First-principles data

Within r²SCAN, IrAuSn4 (P4/mmm) is found to have a quadrupole coupling size (Au) of 29.4 MHz and a highest NQR line (Au) of 14.7 MHz. Within r2SCAN with HSE06 band edges, interstitial Zn in Zn3BeS4 (I-42m) (in the growth that favours it most) (remark: further charges may be stable) is found to have a formation energy with Fermi level in mid gap of 2.54 eV. Rh2Pt3 (I4/mmm) was studied in r2SCAN with spin–orbit coupling, where its orbital moments (spins along c, Rh) equals 0.024 μB and its orbital moments (spins along a, Rh) equals 0.030 μB. Ba6AgN3 (No. 2) was studied in r2SCAN+rVV10, where its volume equals 32.1 Å³ per atom. Within r²SCAN, the AlN(0001)–Er interface is found to have an interface energy of 0.06 J/m². A vacant arsenic site (Va_As) in ordered Mg0.5Cd0.5SnAs2 (No. 82) was studied in HSE06, where its transition level above valence band (+1/0) equals 0.39 eV, its transition level below conduction band (+1/0) equals 0.45 eV, its transition level above valence band (0/-1) equals 0.63 eV and its transition level below conduction band (0/-1) equals 0.21 eV. Within r²SCAN, Mn (No. 12) is found to have a Curie Weiss temperature of -1820 K. La2PdPtAu (No. 11) was studied in r²SCAN, where its field gradient Vzz (Au) equals -22.5 ×10²¹ V/m², its field gradient's asymmetry (Au) equals 0.44, its quadrupole coupling size (Au) equals 297 MHz and its highest NQR line (Au) equals 153 MHz. FeSbO2At (No. 11) was studied in r2SCAN+rVV10 shifted to the HSE06 gap, where its direct absorption at 589 nm equals 7.2 per μm. ZrFeAl5 (No. 123) was studied in r2SCAN with spin–orbit coupling, where its orbital moments (spins along c, Fe) equals 0.037 μB and its orbital moments (spins along a, Fe) equals 0.047 μB. Within r2SCAN shifted to the HSE06 gap, NaMn5S8 (No. 1) is found to have a calculated onset above band gap of 0.16 eV, an onset of direct absorption at 10 per μm of 1.26 eV, a direct absorption at 589 nm of 32 per μm and an efficiency of an ideal solar cell 0.5 μm thick by direct absorption of 24.5 %. S on O's site in rutile GeO2 (P42/mnm) (in the growth that favours it most) was studied in r2SCAN with HSE06 band edges, where its formation energy with Fermi level at valence band top (charge +2) equals 1.42 eV and its formation energy with Fermi level at valence band top (charge +1) equals 2.15 eV. Hole-type charge carriers in Ba8Bi4OF2 (No. 139) was studied in r2SCAN with spin–orbit coupling (remark: The undoped crystal's own electrons and holes change the coefficient by 10 μV/K or more up to 10¹⁹ per cm³ at 300 K, up to 10¹⁹ at 600 K and up to 10²⁰ at 900 K, and the second set's often at heavier doping and lower temperature too. Those values hang on the gap, and on giving electrons and holes the same relaxation time. r2SCAN usually makes a gap too narrow. HSE06 gives these bands a gap of 0.38 eV), where its highest power factor over relaxation time (with a coefficient of at least 100 microvolt per K, 300 K) equals 2.9 ×10¹⁰ W/(m K² s) and its highest power factor over relaxation time (with a coefficient of at least 100 microvolt per K, 900 K) equals 7.8 ×10¹⁰ W/(m K² s). Within PBE0, the vacancy-hydrogen pair (Va_Al–H_i) in rhombohedral LaAlO3 (No. 167) (remark: the host may rearrange around v_Al–H_i(+2); the host may rearrange around v_Al–H_i(+1); a level of v_Al–H_i may be missing) is found to have a transition level above valence band (+2/+1) of 1.03 eV. Within r2SCAN+rVV10, C23H28NO3P (P1) is found to have a mean Bader charge (C) of 0.07 e and a mean Bader charge (H) of 0.02 e. Nb2PtGa (Pmmm) was studied in r²SCAN, where its field gradient Vzz (Pt) equals -16.4 ×10²¹ V/m² and its field gradient's asymmetry (Pt) equals 0.86. Ba3CoON2 (No. 123) was studied in HSE06, where its calculated least direct gap equals 1.86 eV. Within r²SCAN, Sc5GaSb2 (I4/mcm) is found to have a Curie temperature of 417 K, a spin wave stiffness of 643 meV Å² and an exchange stiffness of 5.9 pJ/m. SiO2(101) (P43212) on top of cubic YNiBi(110) was studied in r2SCAN+rVV10, where its work of separation equals 1.73 J/m² and its interface dipole equals 0.86 eV. Within r2SCAN+rVV10, CsAuNpTe3 (No. 63) is found to have a quadrupole coupling size (Au) of 70.9 MHz and a highest NQR line (Au) of 35.7 MHz. A vacant bismuth site (Va_Bi) in Bi2Ge2Se5 (No. 164) was studied in HSE06 (remark: further charges may be stable; By its imaginary polar vibration the perfect crystal would distort at 0 K, and these numbers are for the undistorted form), where its transition level above valence band (+1/-3) equals 0.06 eV and its transition level below conduction band (+1/-3) equals 0.73 eV. Within r²SCAN, Cs3(B12H12)Cl (No. 166) (temperature: 300 K) is found to have a lattice thermal conductivity (a) of 0.49 W/(m K), a lattice thermal conductivity (b) of 0.49 W/(m K) and a lattice thermal conductivity (c) of 0.51 W/(m K). Within r²SCAN, Nb6MoFe (No. 139) is found to have a Neel temperature of 136 K, a mean field temperature of 220 K, a Curie Weiss temperature of 163 K and a fastest magnon speed of 16 km/s. A titanium self-interstitial (Ti_i) in In2TiO5 (No. 62) was studied in DD-RSH-CAM (remark: further charges may be stable), where its transition level below conduction band (+4/+3) equals 0.74 eV.